Simulation summary

## single Ta atom on free-standing monolayer 1H-WS2 with a V_WS3 vacancy complex (one W and three neighbouring S, cut from the upper face), adsorbed from below
r2SCAN+rVV10 results
net Bader charge of Ta: 1.36 e
Hirshfeld-partitioned spin magnetization on Ta: 0.08 μB
total magnetization: 1 μB
shortest Ta–S distance d_min: 2.37 angstrom
shortest Ta–W distance d_min: 3.01 angstrom

## adsorbate-free cubic-phase TaN(100) with structural distortion, surface Ta atom (bonded to 4 N, and to N of the adsorbate; 0.6 Å below the adsorbate-free surface's top heavy atom) beside reacted trisilylamine (split into SiH2 (on N and Ta), 3 × H (on Ta) and H4NSi2 (on N and Ta)), surface concentration Γ = 0.65 nm⁻²
r2SCAN on r2SCAN+rVV10 geometries results
remark: the thin slab distorts; the surface is metastable, as it has a lower form; other products may be lower
ground-state partial charge on Ta from Bader analysis: 1.61 e
Bader charge of Ta with the core hole (hole charge included): 1.03 e

## one Ta atom on suspended single-layer 1H-WSe2 with two vertically aligned Se vacancies, one per face, in its adsorbed configuration
r2SCAN+rVV10 results
net Bader charge of Ta: 0.75 e
Hirshfeld-partitioned spin magnetization on Ta: 0.06 μB
total magnetization: 1 μB
shortest Ta–W distance d_min: 2.52 angstrom
shortest Ta–Se distance d_min: 2.91 angstrom

## Ru in P6_3/mmc, no. 194, Ta_Ru at the (0001) I2 stacking fault
r2SCAN results
Bader charge on Ta at the site closest to the fault plane: 1.38 e
nearest-neighbor distance of Ta on the site nearest the fault plane: 2.695 angstrom
Q_Bader(Ta), far from the fault: 1.40 e
nearest-neighbor distance of Ta far from the fault: 2.675 angstrom
relaxation volume Ω_rel in the bulk-like region distant from the fault: 4.2 Å3